Calculated properties

PtZnSn$_{2}$ (space group P-3m1), Fe$_\text{Pt}$ defect, substitution level 1/9 by PBE (remark: doubtful) -> cell spin magnetic moment 2.126 Bohr magnetons, maximum site-projected spin moment 2.020 Bohr magnetons
wurtzite InP, V$_\text{P}^{0}$ defect, 36-atom simulation cell by PBE (remark: doubtful) -> cell spin magnetic moment 0.245 Bohr magnetons, maximum site-projected spin moment 0.014 Bohr magnetons
AlCo (space group P-6m2), Fe$_\text{Co}$ defect, substitution level 1/18 by PBEsol (remark: doubtful) -> cell spin magnetic moment 9.789 Bohr magnetons
BaPbTi$_{2}$O$_{6}$ (space group I4mm), F$_\text{O}$ defect (next to 1 Ti), substitution level 1/18 by AM05 (remark: doubtful) -> cell spin magnetic moment 0.002 Bohr magnetons, maximum site-projected spin moment 0.001 Bohr magnetons
Ga$_{4}$AlAs$_{5}$ (space group R3m), V$_\text{As}^{0}$ defect (site 4 of 5), 40-atom simulation cell by PBE+D3(BJ) (remark: doubtful) -> cell spin magnetic moment 0.902 Bohr magnetons
Co (space group Fm-3m), Sn substituting for Co, 1 in 27 by r2SCAN (remark: doubtful) -> cell spin magnetic moment 47.15 Bohr magnetons
half-Heusler ScNiSb, Ni$_\text{Sb}^{0}$ defect, 24-atom simulation cell by r2SCAN (remark: doubtful) -> cell spin magnetic moment 1 Bohr magnetons, maximum site-projected spin moment 0.838 Bohr magnetons
MgZnO2 (space group P-4m2), neutral Zn vacancy, 32-atom cell by mBJ -> cell spin magnetic moment 2 Bohr magnetons, maximum site-projected spin moment 0.404 Bohr magnetons
GeSiO$_{4}$ (space group P2$_{1}$/c), V$_\text{Ge}^{0}$ defect, 36-atom simulation cell by PBEsol (remark: doubtful: the moment doesn't fit the electron count, so bands are partly filled on this k-mesh) -> cell spin magnetic moment 3.218 Bohr magnetons, maximum site-projected spin moment 0.370 Bohr magnetons
Li3N (space group P6/mmm), neutral Li vacancy (6-fold site), 32-atom cell by r2SCAN (remark: doubtful) -> cell spin magnetic moment 1 Bohr magnetons
InAl$_{3}$N$_{4}$ (space group P3m1), V$_\text{In}^{0}$ defect, 32-atom simulation cell by PBEsol (remark: doubtful: the moment doesn't fit the electron count, so bands are partly filled on this k-mesh) -> cell spin magnetic moment 2 Bohr magnetons, maximum site-projected spin moment 0.368 Bohr magnetons
HgMnO$_{3}$ (space group Pm-3m), Ag$_\text{Hg}$ defect, Ag doping level: 12.5% by HSE03 -> cell spin magnetic moment 25.01 Bohr magnetons, maximum site-projected spin moment 2.523 Bohr magnetons